monoclinic In2Rb2Se3S (Pm) | DFT (PBEsol) | mixing energy relative to RbInS2 and RbInSe2 in the R-3m structure 6.507 meV/atom
KNaRu2O6 (C2/c), Sr substituting for K, 1 in 4 | DFT (PBEsol) (remark: not the ground state) | calculated energy gap between occupied and unoccupied states 0.000 eV
zinc-blende BeSe (F-43m), P substituting for Be, 1 in 27 | r2SCAN meta-GGA | energy of substitution 5.52 eV
monoclinic Bi2SSeI2 (Pm), two-dimensional crystal, 1 ML | rVV10 | calculated smallest direct gap 1.952 eV
Cs2V5O13 (I4mm), neutral Cs vacancy, 40-atom cell | DFT (PBEsol) | calculated largest gap near E_F 1.775 eV | calculated energy gap between occupied and unoccupied states 0.000 eV
Y2ScGaN4 (C2/m), (010) surface, 6.5 Å film | DFT (PBEsol) | surface formation energy 1.88 J/m2
tetragonal MoCu2Se4 (I-42m), two-dimensional crystal, layer count 3 | HSE12s | calculated band-gap energy 1.61 eV
Mo2V2STe7 (P3m1) | PBEsol+DMFT | max. long-lived d moment (PM state) 0.827 μ_B | largest equal-time local magnetic moment of any d shell 2.034 μ_B
Co2Ni3Al2 (C2/m) | PBEsol+DMFT | max. long-lived d moment (PM state) 0.656 μ_B | largest equal-time local magnetic moment of any d shell 1.531 μ_B
orthorhombic Ni4PtLa2Sb3 (C222), Cd_Sb defect (5-fold site), 1 out of 9 | optB88-vdW | mean density of states in a window of roughly ±0.4 eV centred on E_F 0.721 states/eV per atom
tetragonal In3AgP2Se2 (P-4m2), Cd_In defect (next to 4 P), 1 out of 12 | MACE-MPA-0+D3(BJ) (machine-learned potential) | energy of substitution 0.41 eV
Mn3GeC (I4/mcm), N substituting for C, 1 in 8 | HSE06 hybrid DFT (remark: doubtful: it includes the strain energy of another functional's geometry) | energy of substitution -0.69 eV
NbPtS2Se2 (Pm), sheet, 3 layers | rVV10 (remark: doubtful) | work function 5.27 eV
(0 0 1)-oriented orthorhombic Sc3SiSe2 surface (Immm), 11.5-Å-thick slab | MS-PBEl (remark: doubtful: it includes the strain energy of another functional's geometry) | surface formation energy 0.71 J/m2
WSi5C6 (Pmm2) | DFT (PBEsol) | mean density of states in a window of roughly ±0.4 eV centred on E_F 0.217 states/eV per atom
(0 1 0)-oriented orthorhombic CrIn2TeO8 surface (Cmmm), 10.3-Å-thick slab | MS0 | VBM depth below vacuum 6.95 eV
tetragonal Sn2Sc2Mg (P4/mbm) | WC | average volume per atom 22.8 A^3/atom
Fe5Al3 (Cmmm) | r2SCAN meta-GGA (remark: doubtful: it relaxed to a cell whose proportions differ from the given one's by over 8%) | average volume per atom 12.6 A^3/atom
(1 1 0)-oriented monoclinic CuGdS2 surface (P2_1/c), 9.3-Å-thick slab | MACE-MPA-0 (machine-learned potential) | surface formation energy 0.59 J/m2
tetragonal SnAg8 (I4/mmm) | PET-OMAD-S (machine-learned potential) | formation enthalpy -0.01 eV per atom
(0 0 1)-oriented monoclinic AuCsSe3 surface (C2/c), 14.1-Å-thick slab | HSE06 hybrid DFT | electron affinity (EA) 3.04 eV
TlSe-type InGaSe2 (I4/mcm), neutral He interstitial, 32-atom cell, from the pure elements | r2SCAN meta-GGA | energy of formation 0.86 eV
rhombohedral BiInO2 (R-3m) | r2SCAN meta-GGA | cell length a 3.348 Å | unit-cell parameter c 20.70 Å | volumetric mass density 8.818 g/cm^3 | mean distance to the closest neighbouring atom 2.252 Å | average bond length from Bi to its 2 closest atoms 2.379 Å
Hf3Ti2C5 (Immm) | HSE06 hybrid DFT | mean density of states in a window of roughly ±0.4 eV centred on E_F 0.102 states/eV per atom